DFT results

compound & symmetry & system & functional & solution energy of Zr [eV] & dissolution energy of zirconium at saturation [eV] & volume change per Zr solute atom [Å^3] \\
\hline
Ga$_{2}$Co & P4/mmm & dilute Zr solute & r2SCAN & 0.33 & 1.91 & 10.2 \\